- aqueous conversion of [Hf(C2O4)3(H2O)2]²⁻ (square antiprismatic, singlet, ligand bound by 6 carboxyl O) to [Hf(C2O4)3(H2O)]²⁻ (capped octahedral, singlet, ligand bound by 6 carboxyl O), balanced by liquid water; ligand, in any protonation state: oxalate: LC-ωPBE-D3(BJ)/SMD//B3LYP-D4 with no outer waters (remark: not checked against measurements) standard free energy change ΔG° at 25 °C 6.2 kJ mol⁻¹